Calculated properties

| crystal | symmetry | system | theory | remark | solute-vacancy binding energy (positive if they attract) [eV] |
|---|---|---|---|---|---|
| NiAl (nickel monoaluminide) | Pm-3m, no. 221 | tungsten diffusion by exchange with a vacancy, on Al's site, paired with a vacancy of Al | PBEsol on r2SCAN geometries | not checked against measurements | 0.36 |
| Al3Sc (scandium trialuminide) | Pm-3m, no. 221 | titanium diffusion by exchange with a vacancy, on Al's site, paired with a vacancy of Al | r2SCAN meta-GGA | not checked against measurements | 0.06 |